Calculated properties

otherwise clean Si(001)-2×1 with one P atom occupying the closest equivalent top site that is not bonded to the site, reaction H* + H* → H2(g) (recombinative desorption) at the two atoms of one dimer (Si-H and Si-H), 2.36 nm² surface cell; rev-vdW-DF2//r2SCAN+rVV10 (remark: not checked against measurements); energy change of reaction, final state = separated products: 1.87 eV; energy of reaction to the adsorbed products (desorption not included): 1.80 eV; E_des of the gaseous product: 0.07 eV
gas-phase electron-impact dissociative ionization Si(CF3)2 + e⁻ → Si(CF3)⁺ (rearranged) + CF3 + 2e⁻; PBE0-D3(BJ)//ωB97X-D3(BJ) (remark: not checked against measurements); thermochemical reaction threshold ΔE(0 K): 9.56 eV
α-quartz SiO2 [P3221], C on O's site next to N on O's site, charge 0, spin 1/2, about C1 symmetry, nucleus: N with 1 C at 1.45 Å and 2 Si at 1.75 to 1.76 Å, part of the defect, 1.45 Å from the atom with the most spin; PBEsol on HSE06 geometries; a_iso(¹⁴N): 1.71 MHz; ¹⁴N anisotropic hyperfine constant b (A∥ = a + 2b): 10.0 MHz; quadrupolar coupling constant CQ for nitrogen-14: 2.79 MHz; atomic spin population (Voronoi partitioning): 0.193 electrons
B-substituted AlN in the rocksalt structure (B cation-site fraction 2.08%), zero stress, one Al47BN48 special quasirandom structure (SQS); PBEsol (remark: the same calculation in HSE06 missed its lab check); calculated bandgap (counting any defect levels): 3.5 eV
B-doped wurtzite AlN with B on 8.33% of cation sites, (0001) thin film under -1% biaxial strain, one quasirandom Al44B4N48 supercell; r2SCAN (remark: not checked against measurements); lattice parameter a: 3.034 angstrom; c-axis length: 4.940 angstrom
reaction MoH2Cp2(g) + 10 HCOOH(g) → Mo(s) + 20 CO(g) + 16 H2(g); rev-vdW-DF2 (remark: this method missed its lab check, putting depositions too far uphill); electronic contribution to the reaction energy: 23.57 eV; ΔG_rxn (200 °C, each gas at 1 bar): 2.91 eV; ΔG_rxn (300 °C, each gas at 1 bar): -0.56 eV; ΔG_rxn (400 °C, each gas at 1 bar): -4.05 eV
amorphous HfO2 with 6.7 OH per nm², reaction MoO2Cl2 → MoO2Cl* + Cl* at a full inhibitor layer of butanethiol (bound by BuSH + OH* → C4H9S* + H2O; 3.3 per nm²), 1.19 nm² cell; HSE06-D3(BJ)//r2SCAN+rVV10 (remark: not checked against measurements; from a constrained structure, not a true saddle; one patch of a glass that a learned potential made); apparent barrier (transition state vs. separated reactants): -0.88 eV; surface reaction barrier starting from the adsorbed state: 0.52 eV; change in transition-state energy on inhibition, inhibited minus uninhibited, most favourable site on each surface: 0.96 eV
polar orthorhombic (Pca21) Hf0.25Zr0.75O2 with Y on 12.5% of the cation sites and compensating vacancies on 3.12% of the O sites, zero stress, single Zr21Hf7Y4O62 SQS, single domain, axis 1 ∥ long axis, axis 3 ∥ P (fluorite reference); r2SCAN (remark: not checked against measurements; a more distorted form of the stress-free polar phase is lower); C44: 62 GPa; C55: 61 GPa; C66: 96 GPa
a-InGaZnO4 (low density, 5.53 g/cc), O atom (neighbours Ga at 1.89 Å (which has 4 O), Ga at 1.90 Å (4 O), Ga at 1.97 Å (4 O); 3.83 Å from the defect) at an O vacancy (charge +2; the missing O was bonded to 2 In and 1 Ga; nearest metals In at 2.5 Å, Ga at 3.0 Å, In at 3.0 Å, Zn at 3.1 Å and In at 3.3 Å); r2SCAN ΔSCF (remark: not checked against measurements; a learned potential made the glass; without the cell's charged background, about 0.2 eV higher per unit of positive charge); O 1s core-level binding energy shift relative to the O average in the defect-free film: 0.63 eV
zinc blende Si0.5Ge0.5, N atom occupying a Si lattice site, an ordered alloy, charge 0, spin 1/2, about Td symmetry, nucleus: Ge with 4 Si at 2.40 Å, 5.71 Å from the atom with the most spin, mean of 12 alike; HSE06 (remark: the isotropic part lacks core polarization); ⁷³Ge Fermi contact hyperfine interaction: -1.37 MHz; ⁷³Ge dipolar hyperfine constant T (A∥ = a_iso + 2T): -0.01 MHz
delta-Ni3Sb, top surface (011), transport within that plane at right angles to [100], monocrystalline, completely diffuse boundary scattering, cell chosen with a < b; r2SCAN + a Boltzmann size-effect model (remark: not checked against measurements; its bulk resistivity comes from a calculation that missed its lab check); 295 K resistivity of a square nanowire, 5 nm × 5 nm cross-section: 32.2 μΩ cm; 295 K resistivity of a square nanowire, 10 nm × 10 nm cross-section: 22.9 μΩ cm; 295 K resistivity of a square nanowire, 20 nm × 20 nm cross-section: 18.1 μΩ cm
the reactant complex of the gas-phase protolysis TaCl5 + CH3OH → Ta(CH3O)Cl4 + HCl, singlet; ωB97M-V//ωB97X-D3(BJ) (remark: not checked against measurements); enthalpy relative to the separated reactants at 298 K: -90.0 kJ mol⁻¹
bare W(110), reaction [CH3S]* + MoCl5 → Cl* + [CH3S]MoCl4 at a full inhibitor layer of methanethiol (bound by MeSH → CH3S* + ½ H2; 8.1 per nm²), less one molecule per cell,, 1.48 nm² cell; rev-vdW-DF2//r2SCAN+rVV10 (remark: not checked against measurements; the reference layer relaxed to a lower form); reaction energy between isolated reactants and isolated products: -0.39 eV
a (100) superlattice of rutile TiO2 and GeO2, 5 and 1 cation planes in turn, stress-free; HSE06 on r2SCAN+rVV10 geometries (remark: not checked against measurements); E_form from 0.833 rutile-type TiO2 + 0.167 rutile-type GeO2: 10.4 meV per formula unit
amorphous Si3N4 with 4.3 NH2 and 4.3 NH per nm², reaction N-H* + Ru(EtCp)2 → N-Ru(EtCp)* + EtCpH (Ru(EtCp)2 = bis(ethylcyclopentadienyl)ruthenium), 1.16 nm² cell, gas at 10 Pa; transition-state theory on r2SCAN+rVV10 (remark: this method missed its lab check on sticking probabilities; a higher saddle may lie on the way; a lower path may exist; its edge-sharing tetrahedra may be unusually reactive; one patch of a glass that a learned potential made; the slab has a lower form); log10(k_rev/s⁻¹) at 250 °C: 9.3; log10 of the reactive sticking probability at 250 °C: -20.6
the gas-phase dissociative ionization e⁻ + PHBr → PH⁺ + Br + 2 e⁻; PBE0-D3(BJ)//ωB97X-D3(BJ) (remark: not checked against measurements); thermochemical reaction threshold ΔE(0 K): 13.07 eV